monoclinic CuPdAg4 (C2/m, No. 12) by HSE06 -> bulk modulus B0 103 GPa